First-principles data

Q: What does MGGAC give for CdSiPAs (I2_12_12_1, no. 24)?
A: The calculated max. energy gap near EF is 1.886 eV and the calculated energy gap between occupied and unoccupied states is 1.886 eV.

Q: What does r2SCANh give for an oxygen-for-phosphorus substitution in ordered AlP0.4Sb0.6 (I-4m2, no. 119) (1 out of 10)?
A: The calculated max. energy gap near EF is 0.754 eV, the calculated energy gap between occupied and unoccupied states is 0.754 eV and the net spin magnetic moment per cell is 1 Bohr magnetons.